* a-HfO2/1L-WS2 heterostructure, W atom (bonded to 5 S at 2.37 to 2.41 Å; 2.4 Å from the defect's centre; 3.0 Å into the monolayer WS2 from the other interface) at an S vacancy (charge -1; spin moment 1 μB; 1.5 Å into the monolayer WS2 from the interface) in a stack: PBEsol ΔSCF on HSE06+D3(BJ) geometries (remark: atoms' shifts narrowly missed their lab check; one small model of the interface; the mean of any spin-split line) W 4f core-level shift from the average line within undefected single-layer WS2 -0.84 eV
* B–O bond breaking by HF2⁻(aq) in the B(OH)2-OSi(OH)3 cluster model of borosilicate glass, associative path, 1 extra explicit water, 1 M etchant: DLPNO-CCSD(T)/CBS//B3LYP-D4 plus ωB97M-V/SMD solvation (remark: this method missed its lab check; with so few waters the separated reactants lie too high, so the etchant seems too reactive) Gibbs free energy of the reactant complex relative to the separated reactants at 25 °C 3.5 kJ mol⁻¹, Gibbs free energy of the first transition state (B-F bond formation and H transfer) relative to the separated reactants at 25 °C 36.9 kJ mol⁻¹, Gibbs free energy of the intermediate (adduct) relative to the separated reactants at 25 °C -0.4 kJ mol⁻¹, G(TS2) − G(separated reactants) for B–O bond breaking with H transfer at 25 °C 49.9 kJ mol⁻¹, ΔG of the product complex vs. separated reactants (25 °C) -23.7 kJ mol⁻¹
* hydroxylated α-cristobalite SiO2(101) (single silanols, 4.9 OH/nm²), band of the O-H stretch of hydrogen-bonded OH bonded to Si (one mode per cell) at the reacting site after the step O-Hf(C5H5)(OH)2* + H2O → O-Hf(OH)3* + CpH (earlier: HfCp(NMe2)3 binds at O-H and loses NMe2 as HNMe2, then H2O replaces the grafted group's NMe2 with OH, releasing HNMe2 (twice)), lateral cell size 1.6 nm²: GGA-PBEsol (remark: such values missed their lab check in r2SCAN+rVV10; the product may have lower forms) band position (harmonic approximation) 2845 cm-1
* ordered Hf0.5Zr0.5O2 (Pc, monoclinic), W_Hf–Y_Hf pair, polar orthorhombic phase, Hf and Zr in alternate (001) planes, charge +1, atom: Y with 7 O at 2.15 to 2.40 Å, part of the defect: HSE06 ΔSCF on r²SCAN geometries (remark: such values missed their lab check, which had only other elements) Y 3d core-level shift with respect to Y_Hf in the -1 charge state 0.44 eV
* Ag substituted at the Nb position in non-crystalline NbN, average over sites: RPBE on r²SCAN geometries (remark: not checked against measurements; a learned potential made the glass; only 2 sites gave a value; sites were chosen for an easy hop of the host's atom) binding energy with an adjacent niobium vacancy, positive when binding is favorable 0.23 eV
* 3-atom zinc cluster on the (100) surface of copper, lowest-energy geometry found, no chemical reaction with the support: r²SCAN+rVV10 (remark: this method missed its lab check) average adatom–adatom binding energy per atom of the cluster, isolated-adatom reference (positive = attractive) 0.11 eV, binding energy of one atom to the rest of the adsorbed cluster, relative to an isolated adatom (positive if bound) 0.18 eV, E_form per atom (vs. bulk metal) -0.15 eV, per-atom atomization energy of the supported cluster, to free atoms and the bare surface 1.84 eV
* CoSi2 thermal ALD (CpCo(CO)2 → Si3H8) on Co/Si-terminated CoSi2(110), doses: 10 Pa for 2 s then 100 Pa for 10 s, with 5 s purges: a mean-field microkinetic model on rev-vdW-DF2 (worse than guessing on published processes) (remark: this model missed its lab check; the precursor already loosens a ligand as it lands; the model has no sink for the precursor's carbon, so any that stays limits growth; no growth of CoSi2, with solid C favoured; that may be false, as this functional puts deposition too far uphill; not yet steady) net per-cycle Co growth at 100 °C 0.0055 atoms/nm², net per-cycle Si growth at 100 °C 0.011 atoms/nm²
* wet-etch scission of the Si-Si bond of the Si-rich SiN_x model cluster SiH2(NH2)-SiH3 by OH⁻, 3 extra explicit H2O, [etchant] = 1 M, associative pathway: LC-ωPBE-D3(BJ)/SMD//B3LYP-D4 (remark: this method missed its lab check) ΔG of the product complex vs. separated reactants (25 °C) -83.8 kJ mol⁻¹
* In-Ga-O in the amorphous phase (In:Ga at. ratio 1:5), O atom (bonded to 1 In and 2 Ga; 2.80 Å from the defect) at interstitial H (charge -1; as a hydroxyl; nearest metals Ga at 2.2 Å, Ga at 2.3 Å, Ga at 2.3 Å, Ga at 2.6 Å and Ga at 2.7 Å): r²SCAN (remark: not checked against measurements; a learned potential made the glass; metals trap two of the electrons, and in HSE06 such forms are almost never as stable as charge +1; includes a lasting rearrangement of the glass; without the cell's charged background, about 0.2 eV higher per unit of positive charge; with the core hole its sign may differ) initial-state oxygen 1s core-electron binding energy minus its mean value in the film without defects -0.47 eV, initial-state ΔBE(O 1s) vs. the same atom without the defect -0.44 eV
* bare (0001) β-Si3N4, surface N atom (bonded to Si, and to S of the adsorbate; 1.1 Å above the adsorbate-free surface's top heavy atom; one of 2 alike) beside reacted SF6 (split into F2S (on N) and 4 × F (on Si)), surface coverage 0.67 nm⁻²: r²SCAN+rVV10 (remark: the surface is metastable, as it has a lower form; other products may be lower) N–Si bond length 1.71 Å, nitrogen–sulfur bond distance to the adsorbate 1.47 Å
* ferroelectric orthorhombic hafnium oxide, C_O, O site with 3 Hf ligands, mean bond length 2.10 Å, net spin moment 0 μB when the charge is 0 and 1 μB when it is -1, metastable geometry at charge -1: HSE (remark: a lower electronic state was found; from an extrapolated curve; such values missed their lab check) Franck–Condon relaxation energy in charge state -1 after a vertical transition from charge state 0 3.37 eV
* Ga2O3 (C2/m), β-gallia-type structure, axes b < c < a, β = 104°, in uniaxial strain normal to (010), lateral lattice held: r²SCAN (remark: past the first instability in r2SCAN) stiffness of the softest long-wavelength acoustic mode at a tensile strain of 9% -113.5 GPa, stiffness of the softest long-wavelength acoustic mode at a tensile strain of 12% -1353.7 GPa, stiffness of the softest long-wavelength acoustic mode at a tensile strain of 18% -138.0 GPa
* 4H-silicon carbide (P63mc, hexagonal), Tc_Si, 4H polytype, charge +1, spin 1, on the quasi-cubic site of Si, about C3v symmetry, nucleus: Si with 4 C at 1.88 to 1.90 Å, 3.15 Å from the atom with the most spin, mean of 9 alike: DD-PBE0 on HSE06 geometries (remark: the isotropic part lacks core polarization) A_iso(²⁹Si) -19.9 MHz, b(²⁹Si) (A∥ = a + 2b) -2.04 MHz
* the gas-phase protolysis InCp + CH3OH → In(CH3O) + CpH: transition-state theory with Eckart tunneling on CCSD(T)//ωB97X-D3(BJ) (remark: the same calculation in ωB97M-V missed its lab check on rates; its basis overbinds saddles with such heavy atoms, so the barrier is probably too low) log10 k at 100 °C (high-pressure limit, k in cm³ molecule⁻¹ s⁻¹) -22.9, log10 k at 200 °C (high-pressure limit, k in cm³ molecule⁻¹ s⁻¹) -20.9, log10 k at 300 °C (high-pressure limit, k in cm³ molecule⁻¹ s⁻¹) -19.6, log10 k at 400 °C (high-pressure limit, k in cm³ molecule⁻¹ s⁻¹) -18.6
* anatase TiO2 (I41/amd) with Sn at 6.25% of the Ti positions and a dopant density of 1.8 × 10²¹ /cm³, periodic charge-neutral doping, pristine r2SCAN lattice constants, SOC not included: HSE06 on r²SCAN geometries (remark: not checked against measurements) change in VBM energy due to doping, with the host atom cores as reference -0.030 eV, fraction of spectral weight preserved at the valence band edge 99 %, Sn-projected weight of the valence-band edge 0.1 %, host-core-aligned shift of the conduction band minimum (CBM) with doping 0.065 eV, retained spectral weight at the conduction band minimum (CBM) 85 %, Sn contribution to the conduction band minimum 0.1 %
* reaction Ni(dmap)2* → Ni(CH3N(CH3)CH2C(CH3)O)(dmap)* + H* on Ni/Si-terminated NiSi(111) precovered with 3.9 CH3 per nm², 1.54 nm² cell, dmap: 1-dimethylamino-2-propoxide: harmonic transition-state theory on r²SCAN+rVV10//rev-vdW-DF2 (remark: the same calculation in rev-vdW-DF2 missed its lab check on clean surfaces' barriers; a bond is so stretched that an adsorbate may be little more than its pieces; the barrier may be far too high, as the path may not begin at the reactant's lowest pose; the layer rearranges into a higher form than its reference, and a lower one may exist; may be too fast, as any rise to the separated fragments isn't counted) log10 of the forward rate constant in s⁻¹ at 200 °C -20.1, log10 of the forward rate constant in s⁻¹ at 300 °C -14.0, log10 of the forward rate constant in s⁻¹ at 400 °C -9.7